Simulation summary

α-alumina, N–H complex (N_O–H_i), ground-state structure at each charge state q
functional: HSEsol
remark: the supercell may bias an open shell's anisotropy; not checked against measurements
lowest principal value of the elastic dipole tensor for q = +1, E_F = E_VBM (positive = expansive): 0.4 eV
second-largest principal value of the elastic dipole tensor P_ij at q = +1 with the Fermi level at the valence band edge (positive sign for expansion): 3.3 eV
highest elastic dipole principal value for the defect with charge +1, Fermi level at the top of the valence band (expansion positive): 17.9 eV

w-aluminum nitride, He interstitial defect, most stable configuration on the diffusion path
functional: r2SCAN
remark: not checked against measurements
algebraically smallest eigenvalue of P_ij, the elastic dipole tensor, in the 0 charge state (positive if the crystal expands): 3.6 eV
median of the three elastic dipole tensor eigenvalues for the defect with charge 0 (positive when the crystal tends to expand): 4.4 eV
largest eigenvalue of the defect force-dipole tensor at charge 0 (positive when the defect expands the lattice): 4.4 eV

monoclinic zirconia (#14), Mn dopant on a Zr site, ground-state structure at each charge state q
functional: r2SCAN
remark: the supercell may bias an open shell's anisotropy; not checked against measurements
algebraically smallest eigenvalue of P_ij, the elastic dipole tensor, in the 0 charge state (positive if the crystal expands): -16.9 eV
median of the three elastic dipole tensor eigenvalues for the defect with charge 0 (positive when the crystal tends to expand): -6.1 eV
largest eigenvalue of the defect force-dipole tensor at charge 0 (positive when the defect expands the lattice): -1.4 eV

diamond cubic Si (Fd-3m), Zn on Si's site next to a vacancy of Si, in its lowest form at each charge
functional: DD-r²SCAN
remark: the spin is unsure
lowest principal value of the elastic dipole tensor for q = -2, E_F = E_VBM (positive = expansive): -11.1 eV
second-largest principal value of the elastic dipole tensor P_ij at q = -2 with the Fermi level at the valence band edge (positive sign for expansion): -3.9 eV
highest elastic dipole principal value for the defect with charge -2, Fermi level at the top of the valence band (expansion positive): -3.9 eV

wurtzite zinc oxide, Cu–vacancy complex (Cu_Zn–V_Zn), ground-state structure at each charge state q
functional: r2SCAN
remark: not checked against measurements
lowest principal value of the elastic dipole tensor for q = -2, E_F = E_VBM (positive = expansive): -2.3 eV
second-largest principal value of the elastic dipole tensor P_ij at q = -2 with the Fermi level at the valence band edge (positive sign for expansion): -0.3 eV
highest elastic dipole principal value for the defect with charge -2, Fermi level at the top of the valence band (expansion positive): 0.5 eV

zirconium silicate (#141), H–H complex (H_i–H_i), ground-state structure at each charge state q
functional: r2SCAN
remark: not checked against measurements
algebraically smallest eigenvalue of P_ij, the elastic dipole tensor, in the 0 charge state (positive if the crystal expands): 1.0 eV
median of the three elastic dipole tensor eigenvalues for the defect with charge 0 (positive when the crystal tends to expand): 3.2 eV
largest eigenvalue of the defect force-dipole tensor at charge 0 (positive when the defect expands the lattice): 9.0 eV

alpha-MoSi2 (I4/mmm), Ti on Mo's site
functional: PBEsol
remark: not checked against measurements
minimum principal component of the elastic dipole tensor (positive = expansive): -0.3 eV
middle principal value of the elastic dipole tensor P_ij (positive = expands the crystal): -0.3 eV
largest principal value of the elastic dipole tensor (positive for lattice expansion): 5.9 eV

diamond (carbon), Mn interstitial defect, most stable configuration on the diffusion path
functional: r2SCAN
remark: this method missed its lab check
algebraically smallest eigenvalue of P_ij, the elastic dipole tensor, in the 0 charge state (positive if the crystal expands): 17.1 eV
median of the three elastic dipole tensor eigenvalues for the defect with charge 0 (positive when the crystal tends to expand): 38.1 eV
largest eigenvalue of the defect force-dipole tensor at charge 0 (positive when the defect expands the lattice): 81.7 eV

θ-TaN (P-6m2), Si on N's site
functional: r2SCAN
remark: a doubtful electronic state; not checked against measurements
minimum principal component of the elastic dipole tensor (positive = expansive): 27.0 eV
middle principal value of the elastic dipole tensor P_ij (positive = expands the crystal): 27.0 eV
largest principal value of the elastic dipole tensor (positive for lattice expansion): 28.0 eV

hexagonal gallium nitride, Cu dopant on a Ga site, ground-state structure at each charge state q
functional: r2SCAN
remark: not checked against measurements
lowest principal value of the elastic dipole tensor for q = -1, E_F = E_VBM (positive = expansive): 0.8 eV
second-largest principal value of the elastic dipole tensor P_ij at q = -1 with the Fermi level at the valence band edge (positive sign for expansion): 1.8 eV
highest elastic dipole principal value for the defect with charge -1, Fermi level at the top of the valence band (expansion positive): 1.8 eV

ferroelectric orthorhombic hafnium oxide, Mn interstitial defect, most stable configuration on the diffusion path
functional: HSE06
remark: depends on the cell's size; the supercell may bias an open shell's anisotropy; not checked against measurements
lowest principal value of the elastic dipole tensor for q = +3, E_F = E_VBM (positive = expansive): 14.0 eV
second-largest principal value of the elastic dipole tensor P_ij at q = +3 with the Fermi level at the valence band edge (positive sign for expansion): 19.9 eV
highest elastic dipole principal value for the defect with charge +3, Fermi level at the top of the valence band (expansion positive): 38.8 eV

IGZO (#10), Rh dopant on a Ga site, ordered-cation model, ground-state structure for each q
functional: DD-r²SCAN
remark: the supercell may bias an open shell's anisotropy; not checked against measurements
lowest principal value of the elastic dipole tensor for q = +1, E_F = E_VBM (positive = expansive): 2.9 eV
second-largest principal value of the elastic dipole tensor P_ij at q = +1 with the Fermi level at the valence band edge (positive sign for expansion): 6.9 eV
highest elastic dipole principal value for the defect with charge +1, Fermi level at the top of the valence band (expansion positive): 7.8 eV